DFT results

[transition-state theory with Eckart tunneling on PW6B95-D3(BJ)//ωB97X-D3(BJ)] PtF₆ + HN(CH₃)₂ → Pt(N(CH₃)₂)F₅ + HF (protonolysis, gas phase) (remark: the same calculation in ωB97M-V missed its lab check on rates; in ωB97M-V at 300 °C it's limited by collisions, so only an upper bound; needs a change of spin, so may be far slower; overstated, as the saddle lies below the reactants; strong spin-orbit coupling is left out): log10 of the high-pressure-limit rate constant (cm³ molecule⁻¹ s⁻¹) for the triplet pathway at 100 °C = -9.5, log10 of the high-pressure-limit rate constant (cm³ molecule⁻¹ s⁻¹) for the triplet pathway at 200 °C = -9.4, log10 of the high-pressure-limit rate constant (cm³ molecule⁻¹ s⁻¹) for the triplet pathway at 300 °C = -9.4, log10 of the high-pressure-limit rate constant (cm³ molecule⁻¹ s⁻¹) for the triplet pathway at 400 °C = -9.3
[transition-state theory with Eckart tunneling on r2SCAN-D4//ωB97X-D3(BJ)] gas-phase reaction WOF₂I₂ + HI → WOFI₃ + HF (remark: the same calculation in ωB97M-V missed its lab check on rates): base-10 logarithm of the limiting high-pressure rate constant k∞ in cm³ molecule⁻¹ s⁻¹ at 100 °C = -22.5, base-10 logarithm of the limiting high-pressure rate constant k∞ in cm³ molecule⁻¹ s⁻¹ at 200 °C = -20.7, base-10 logarithm of the limiting high-pressure rate constant k∞ in cm³ molecule⁻¹ s⁻¹ at 300 °C = -19.4, base-10 logarithm of the limiting high-pressure rate constant k∞ in cm³ molecule⁻¹ s⁻¹ at 400 °C = -18.5
[transition-state theory with Eckart tunneling on ωB97M-V//ωB97X-D3(BJ)] oxidative addition IrCl₃(g) + Si₂H₆(g) → Ir(SiH₃)₂Cl₃(g) (remark: this method missed its lab check on rates; in ωB97M-V at 300 °C it's limited by collisions, so only an upper bound; needs a change of spin, so may be far slower; overstated, as the saddle lies below the reactants; may be far slower at low pressure; strong spin-orbit coupling is left out): log10 of the high-pressure-limit rate constant (cm³ molecule⁻¹ s⁻¹) for the triplet pathway at 100 °C = -9.5, log10 of the high-pressure-limit rate constant (cm³ molecule⁻¹ s⁻¹) for the triplet pathway at 200 °C = -9.5, log10 of the high-pressure-limit rate constant (cm³ molecule⁻¹ s⁻¹) for the triplet pathway at 300 °C = -9.4, log10 of the high-pressure-limit rate constant (cm³ molecule⁻¹ s⁻¹) for the triplet pathway at 400 °C = -9.4
[transition-state theory with Eckart tunneling on PBE0-D3(BJ)//ωB97X-D3(BJ)] reaction SiBr₄(g) + Si₂Cl₆(g) → SiBr₃SiCl₃(g) + SiBrCl₃(g) (remark: not checked against measurements): base-10 logarithm of the limiting high-pressure rate constant k∞ in cm³ molecule⁻¹ s⁻¹ at 100 °C = -58.8, base-10 logarithm of the limiting high-pressure rate constant k∞ in cm³ molecule⁻¹ s⁻¹ at 200 °C = -49.6, base-10 logarithm of the limiting high-pressure rate constant k∞ in cm³ molecule⁻¹ s⁻¹ at 300 °C = -43.6, base-10 logarithm of the limiting high-pressure rate constant k∞ in cm³ molecule⁻¹ s⁻¹ at 400 °C = -39.4
[transition-state theory with Eckart tunneling on PW6B95-D3(BJ)//ωB97X-D3(BJ)] gas-phase formation of SiHCl₂CH₃ and Ga(CH₃)₂Cl from SiHCl₃ and Ga(CH₃)₃ via ligand exchange (remark: not checked against measurements): base-10 logarithm of the limiting high-pressure rate constant k∞ in cm³ molecule⁻¹ s⁻¹ at 100 °C = -28.0, base-10 logarithm of the limiting high-pressure rate constant k∞ in cm³ molecule⁻¹ s⁻¹ at 200 °C = -25.3, base-10 logarithm of the limiting high-pressure rate constant k∞ in cm³ molecule⁻¹ s⁻¹ at 300 °C = -23.5, base-10 logarithm of the limiting high-pressure rate constant k∞ in cm³ molecule⁻¹ s⁻¹ at 400 °C = -22.2
[transition-state theory with Eckart tunneling on PBE0-D3(BJ)//ωB97X-D3(BJ)] gas-phase oxygen atom transfer (OAT) reaction of Rh(CH₂CHCH₂)(CO)₂ with N₂O forming RhO(CH₂CHCH₂)(CO)₂ and N₂ (remark: the same calculation in ωB97M-V missed its lab check on rates; part of the path wasn't followed, so the barrier may be higher; a far lower saddle may exist): base-10 logarithm of the limiting high-pressure rate constant k∞ in cm³ molecule⁻¹ s⁻¹ at 100 °C = -41.1, base-10 logarithm of the limiting high-pressure rate constant k∞ in cm³ molecule⁻¹ s⁻¹ at 200 °C = -35.1, base-10 logarithm of the limiting high-pressure rate constant k∞ in cm³ molecule⁻¹ s⁻¹ at 300 °C = -31.2, base-10 logarithm of the limiting high-pressure rate constant k∞ in cm³ molecule⁻¹ s⁻¹ at 400 °C = -28.4
[transition-state theory with Eckart tunneling on ωB97M-V//ωB97X-D3(BJ)] gas-phase protolysis Ru(CH2CHCH2)2(cod) + N2H4 → Ru(CH2CHCH2)(NH2NH)(cod) + CH3CHCH2, cod: 1,5-cyclooctadiene (remark: this method missed its lab check on rates; a far lower saddle may exist): base-10 logarithm of the limiting high-pressure rate constant k∞ in cm³ molecule⁻¹ s⁻¹ at 100 °C = -28.8, base-10 logarithm of the limiting high-pressure rate constant k∞ in cm³ molecule⁻¹ s⁻¹ at 200 °C = -25.9, base-10 logarithm of the limiting high-pressure rate constant k∞ in cm³ molecule⁻¹ s⁻¹ at 300 °C = -23.9, base-10 logarithm of the limiting high-pressure rate constant k∞ in cm³ molecule⁻¹ s⁻¹ at 400 °C = -22.5
[transition-state theory with Eckart tunneling on r2SCAN-D4//ωB97X-D3(BJ)] gas-phase formation of SnH(CH₃)₃ and CH₃SiH₂SiH₃ from Sn(CH₃)₄ and Si₂H₆ via ligand exchange (remark: not checked against measurements): base-10 logarithm of the limiting high-pressure rate constant k∞ in cm³ molecule⁻¹ s⁻¹ at 100 °C = -46.6, base-10 logarithm of the limiting high-pressure rate constant k∞ in cm³ molecule⁻¹ s⁻¹ at 200 °C = -39.8, base-10 logarithm of the limiting high-pressure rate constant k∞ in cm³ molecule⁻¹ s⁻¹ at 300 °C = -35.2, base-10 logarithm of the limiting high-pressure rate constant k∞ in cm³ molecule⁻¹ s⁻¹ at 400 °C = -32.1